Calculated properties

dielectric-dependent r²SCAN hybrid on r²SCAN geometries run on hexagonal AlN (aluminium nitride) (space group P6_3mc), Si on Al's site at the threading mixed (a+c) dislocation, Burgers vector 1/3⟨11-23⟩, line along [0001], glide plane (1-100), lowest core structure found, one defect per 10.0 Å of line (remark: the same calculation in r2SCAN missed its lab check in Si; may not be converged with the cell's size) finished: binding energy to the dislocation in charge state +1 (positive = attractive) = 0.72 eV